First-principles data

Calculations on diffusion of interstitial N in cubic boron monoarsenide (F-43m) (path: the lowest for long-range travel, charge -1) with PBEsol (remark: not checked against measurements) yield a migration barrier of 1.29 eV.
With PBEsol, we obtain for diffusion of interstitial Ru in baddeleyite (zirconium oxide) (path: the lowest for long-range travel along one line, charge +4) (remark: not checked against measurements) a migration barrier of 2.85 eV.
Calculations on diffusion of interstitial Co in wurtzite zinc monoxide (P63mc) (path: the lowest for long-range travel within one plane, charge +2) with HSE06 (remark: a doubtful electronic state; not checked against measurements) yield a migration barrier of 0.70 eV.
With PBEsol, we obtain for diffusion of interstitial Al in CuAu-I ordered In0.5Ga0.5As (an ordered alloy, path: the lowest for long-range travel within one plane, charge +3) (remark: not checked against measurements) a migration barrier of 0.92 eV, a migration volume (positive if pressure raises the barrier) of -7.2 Å³, a slope of the migration barrier with tensile biaxial strain in the (001) plane of 26 meV/%, a slope of the migration barrier with tensile strain under uniaxial stress along [100] of the tetragonal cell (minimum over orientations) of 6 meV/% and a slope of the migration barrier with tensile strain under uniaxial stress along [100] of the tetragonal cell (maximum over orientations) of 18 meV/%.
Calculations on Mo migration by the vacancy mechanism in Ir (Fm-3m) (on Ir's site, paired with a vacancy of Ir) with optB86b-vdW on r2SCAN geometries (remark: not checked against measurements; a lower, disordered structure isn't counted) yield a migration barrier (in all three dimensions) of 2.81 eV, a top of the highest hop in which the guest moves (above the lowest guest-vacancy pair) of 2.81 eV and a solute-vacancy binding energy (positive if they attract) of -0.09 eV.
Calculations on V_Si on the Si-terminated (112) surface of ThSi2-type LaSi2 (ideal cut, lowest-energy termination) with r²SCAN (remark: this method missed its lab check on pure metals' adatoms; this ideal face wouldn't be stable in equilibrium) yield a migration barrier (across [-110]) of 1.30 eV and an activation energy of diffusion, formation plus migration (across [-110], stoichiometric crystal at 300 °C) of 2.27 eV.
With r²SCAN, we obtain for diffusion of interstitial Mn in cubic tungsten mononitride (WN) (Pm-3m) (remark: not checked against measurements; a lower path may be missing) a migration barrier (in all three dimensions) of 5.77 eV and a solution energy at the highest saddle (against bulk Mn) of 5.65 eV.
Calculations on diffusion of the Ru vacancy along the Σ5 (310)[001] symmetric tilt grain boundary in CsCl-type RuAl with RPBE (remark: not checked against measurements) yield a migration barrier (along [001]) of 0.85 eV, a migration barrier (along [1-30]) of 3.13 eV, a migration barrier in the easiest direction minus the bulk's of -1.12 eV and a migration barrier in the easiest direction minus the bulk's, plus the segregation energy of -1.96 eV.
Calculations on the Au adatom on Au-terminated fluorite AuAl2(100) (ideal cut, lowest-energy termination) with r²SCAN (remark: this method missed its lab check on pure metals' adatoms; its lowest form is Al vacancy plus Al adatom plus Au adatom; this ideal face wouldn't be stable in equilibrium) yield a migration barrier of 1.18 eV and a migration barrier counted from the lowest metastable state on its path of 1.04 eV.
Calculations on V_Ti-mediated Sn_Ti diffusion in rock-salt titanium(III) nitride (path: the lowest for long-range travel) with r²SCAN (remark: not checked against measurements) yield a migration barrier of 3.82 eV.
With r²SCAN, we obtain for V_Ru-mediated Nb_Ru diffusion in hcp elemental ruthenium (path: the lowest for long-range travel) a migration barrier of 2.45 eV.
Calculations on an aluminum adatom on the (311) face of fcc aluminum (in a larger cell of 132 sites, ideal cut) with RPBE (remark: the same calculation in r2SCAN missed its lab check; a lower path may exist; no saddle was resolved above the path's highest minimum; the saddle point is unconfirmed) yield a migration barrier (across [0-11]) of 0.75 eV.
Calculations on Si_i in hexagonal pentatitanium trisilicide (Ti5Si3) (P63/mcm) with r²SCAN (remark: this method missed its lab check on diffusion in compounds; uses lower magnetic states in which it wasn't relaxed) yield a migration barrier (along c) of 2.52 eV and an activation energy of diffusion, formation plus migration (along c, stoichiometric crystal at 300 °C) of 4.13 eV.
With RPBE, we obtain for the Si vacancy on Si-terminated A15 Mo3Si(111) (ideal cut, lowest-energy termination) (remark: the same calculation in r2SCAN missed its lab check on pure metals' adatoms; may not be converged with the cell's size; this ideal face wouldn't be stable in equilibrium) a migration barrier of 2.05 eV and an activation energy of diffusion, formation plus migration (stoichiometric crystal at 300 °C) of 3.32 eV.
With PBEsol on r2SCAN geometries, we obtain for vacancy-mediated Ag diffusion in cubic scandium trialuminide (Al3Sc) (Pm-3m) (on Al's site, paired with a vacancy of Al) (remark: not checked against measurements; activation energies built on it missed their lab check) a migration barrier (in all three dimensions) of 1.09 eV and a top of the highest hop in which the guest moves (above the lowest guest-vacancy pair) of 1.09 eV.
With RPBE, we obtain for Si_i in orthorhombic titanium disilicide (TiSi2) (Cmcm) (remark: the same calculation in r2SCAN missed its lab check on diffusion in compounds) a migration barrier (along a) of 0.73 eV, an activation energy of diffusion, formation plus migration (along a, stoichiometric crystal at 300 °C) of 4.77 eV, a migration barrier (along b) of 1.33 eV, an activation energy of diffusion, formation plus migration (along b, stoichiometric crystal at 300 °C) of 5.37 eV, a migration barrier (along c) of 0.95 eV and an activation energy of diffusion, formation plus migration (along c, stoichiometric crystal at 300 °C) of 4.99 eV.